{"formula": "the aqueous cleavage of the Si-Ge bond of SiH2(OH)-GeH3 (a cluster model of SiGe) by water (helped by H3PO4)", "case": "3 further explicit waters, etchant at 1 mol/L, an alternative to the lowest path found, associative path", "xc": "LC-ωPBE-D3(BJ)/SMD//B3LYP-D4", "remark": "this method missed its lab check; ωB97M-V's barriers for Ge and SiGe are far above those from measured etch rates", "Gibbs energy barrier at 25 °C (largest rise from the reactants or any minimum reached first) [kJ/mol]": 118.9}
{"formula": "hydroxylated monoclinic HfO2(-111), with 2.3 terminal OH and 2.3 bridging OH per nm²", "case": "O atom (in C8H20N2OTa; bonded to H and Ta, and to Hf of the surface) of the adsorbed product of the step O-Ta(NtBu)(NEt2)2* + H2O → O-Ta(NtBu)(NEt2)(OH)* + HNEt2 (earlier: Ta(NtBu)(NEt2)3 binds at O-H and loses NEt2 as HNEt2), coverage 0.76 per nm²", "xc": "r2SCAN ΔSCF on r2SCAN+rVV10 geometries", "remark": "its lab check passed, but had no case like this; the product may have lower forms", "core-level O 1s binding energy (from the vacuum level of the adsorbate-free surface, calibrated to one measured line) [eV]": 537.18, "core-level O 1s binding-energy shift (relative to the substrate's own line) [eV]": 1.98, "initial-state part of the O 1s shift (relative to the substrate's own line) [eV]": 1.01, "final-state (screening) part of the O 1s shift (relative to the substrate's own line) [eV]": 0.97}
{"formula": "InGaZnO4 in the amorphous state", "case": "reaction In-O + H2 → In-H + H-O of one molecule with one In-O bond, lowest found in a search over such bonds", "xc": "rev-vdW-DF2 on r2SCAN+rVV10 geometries", "remark": "the same calculation in r2SCAN+rVV10 missed its lab check on reaction energies; a learned potential made the glass; the search is unsure in glasses with a metal; reducing the cations instead may be far more favourable; may be too high, as the bonds picked for it gave no value; includes a lasting rearrangement of the glass", "reaction energy (from the free gas and the empty glass, negative if favourable) [eV]": 0.00}
{"formula": "single-silanol-terminated (101) surface of α-cristobalite SiO2 with a hydroxyl density of 4.9 nm⁻²", "case": "etch step (*O)2(*S)SiF + HF(g) + NH3(g) → (*O)2SiF2 + *SH + NH3(g) (HF breaking the Si-S back bond, with NH3 as the proton's relay; S in place of one of the site's O neighbours), 1.63 nm² cell", "xc": "HSE06-D3(BJ)//r2SCAN+rVV10", "remark": "r2SCAN+rVV10 missed its lab check on barriers; a proton is already shared or passed in the adsorbed state", "activation barrier (from the adsorbed state) [eV]": 1.17, "overall barrier (largest rise from any state to a later one, desorption included) [eV]": 1.60}
{"formula": "Ga2O3 in the amorphous state", "case": "O atom (neighbours Ga at 1.81 Å (which has 4 O), Ga at 1.84 Å (4 O), Ga at 2.03 Å (5 O)), defect-free, quenched sample 7", "xc": "r2SCAN", "remark": "not checked against measurements; a learned potential made the glass", "initial-state O 1s binding-energy shift (relative to its element's mean in the defect-free film) [eV]": 0.44}
{"formula": "clean Ge(100)-p(2×2) with buckled dimers", "case": "C atom (in C4H12NSi; bonded to 3 H and C; one of 2 alike) of the adsorbed product of the step SiH2(NEt2)2 → SiH2(NEt2)* + NEt2*, coverage 0.78 per nm²", "xc": "r2SCAN ΔSCF on r2SCAN+rVV10 geometries", "remark": "not checked against measurements; the product may have lower forms", "core-level C 1s binding-energy shift (relative to C bonded to 3 H and C in gaseous SiH2(NEt2)2) [eV]": -1.06, "initial-state part of the C 1s shift (relative to C bonded to 3 H and C in gaseous SiH2(NEt2)2) [eV]": 0.57, "final-state (screening) part of the C 1s shift (relative to C bonded to 3 H and C in gaseous SiH2(NEt2)2) [eV]": -1.63}
{"formula": "SiO2 on 4H-SiC(1-100)", "case": "C atom (bonded to 3 Si at 1.79 to 1.81 Å; 2.8 Å from the defect's centre; 0.8 Å into the 4H-SiC from the interface) at C on Si's site (charge -1; spin moment 1 μB; 2.3 Å into the 4H-SiC from the interface) in a stack", "xc": "PBEsol ΔSCF on HSE06 geometries", "remark": "atoms' shifts narrowly missed their lab check; one small model of the interface", "initial-state part of the C 1s shift (relative to the mean line inside the 4H-SiC without the defect) [eV]": -1.91, "final-state (screening) part of the C 1s shift (relative to the mean line inside the 4H-SiC without the defect) [eV]": -0.09}
{"formula": "anatase-type TiO2 with Ti-site co-doping by 4 Mg and 8 Sb per 12 formula units", "case": "lowest arrangement found, stress-free", "xc": "LDA", "remark": "the same calculation in r2SCAN+rVV10 missed its lab check; these methods wrongly put other TiO2 phases below rutile", "energy relative to the rutile phase [meV per formula unit]": 373.3}
{"formula": "the aqueous cleavage of the Si-N bond of Si(NH2)2(OH)-NHSiH3 (a cluster model of silicon nitride) by NH2OH (by its O)", "case": "3 further explicit waters, etchant at 1 mol/L, associative path", "xc": "r2SCAN-D4/SMD//B3LYP-D4", "remark": "this method missed its lab check; in ωB97M-V/SMD it lies below a neighboring minimum, so is no barrier from that side", "Gibbs energy of the third transition state relative to the separated reactants (H transfer, 25 °C) [kJ/mol]": 29.9}
{"formula": "reaction RhCp(CO)2* → RhCp(CO)* + CO* on Rh(211) precovered with 7.9 NH per nm²", "case": "1.78 nm² cell", "xc": "r2SCAN+rVV10//rev-vdW-DF2", "remark": "the same calculation in rev-vdW-DF2 missed its lab check on clean surfaces' barriers; the barrier may be too high, as the path starts above the reactants' lowest state; the slab's lower magnetic state isn't used", "energy of the transition state relative to the gas-phase reactant [eV]": -2.67, "energy of the transition state less that on the clean surface, both relative to the gas [eV]": 2.53}
{"formula": "gaseous ZnClI", "case": "name: chloroiodozinc", "xc": "G0W0@ωB97X-D3(BJ)//ωB97X-D3(BJ)", "remark": "not checked against measurements", "binding energy of occupied level 8 (counted from the highest, with levels of like energy grouped) [eV]": 24.9}
{"formula": "Si(100)-(2×1), with one OH and one H on each dimer, and every OH on the same side of the row", "case": "surface O atom (bonded to H and Si, and to Si of the adsorbate; donating an H bond to O; level with the adsorbate-free surface's top heavy atom) beside intact adsorbed SiF2, coverage 0.85 per nm²", "xc": "HSE06 ΔSCF on r2SCAN+rVV10 geometries", "remark": "its lab check passed, but had no case like this; the surface is metastable, as it has a lower form; at best metastable, as a reacted form is lower", "core-level O 1s binding energy (from the vacuum level of the adsorbate-free surface, calibrated to one measured line) [eV]": 537.66}
{"formula": "amorphous In-Ga-Zn-O (In:Ga:Zn = 2:3:1)", "case": "O atom (bonded to 1 In, 2 Ga and 1 Zn; 3.85 Å from the defect) at interstitial H (charge +1; as a hydroxyl; nearest metals Ga at 2.4 Å, Ga at 2.6 Å, In at 2.7 Å, Ga at 2.8 Å and Ga at 3.0 Å)", "xc": "r2SCAN", "remark": "not checked against measurements; a learned potential made the glass; without the cell's charged background, about 0.2 eV higher per unit of positive charge; with the core hole its sign may differ", "initial-state O 1s binding-energy shift (relative to its element's mean in the defect-free film) [eV]": 0.32, "initial-state O 1s binding-energy shift (relative to the same atom without the defect) [eV]": 0.14}
{"formula": "InP", "sg": "F-43m", "case": "O on P's site at the In core of the 90° Shockley partial, Burgers vector 1/6⟨112⟩, line along ⟨110⟩, glide plane (111), core structure: glide set, with the double-period reconstruction, one defect per 16.7 Å of line", "xc": "HSE06 on r2SCAN geometries", "remark": "not checked against measurements", "most stable charge state (at the core, Fermi level 64% of the way up the gap) [e]": 1, "most stable charge state (in the bulk, Fermi level 64% of the way up the gap) [e]": 1, "transition level above the bulk valence band (+1/0, in the bulk) [eV]": 1.14}
{"formula": "cubic zinc telluride", "case": "point defect Sn_Te, charge -2", "xc": "r2SCAN", "on-site force constant of Sn (in any direction) [eV/Å²]": 10.9}
{"formula": "theta-Al2O3", "sg": "C2/m", "case": "Mg on Al's site next to Si on Al's site, charge +1, spin 1/2, on the Al site with 4 O at a mean 1.77 Å and the Al site with 6 O at a mean 1.93 Å, about C1 symmetry, nucleus: Mg with 6 O at 1.98 to 2.12 Å, part of the defect, 2.12 Å from the atom with the most spin", "xc": "DD-PBE0 on HSE06 geometries", "remark": "HSE06, which gave the structure, may spread the hole too far; the isotropic part lacks core polarization", "isotropic ²⁵Mg hyperfine coupling a [MHz]": 1.62, "axial ²⁵Mg hyperfine coupling b (A∥ = a + 2b) [MHz]": -0.27}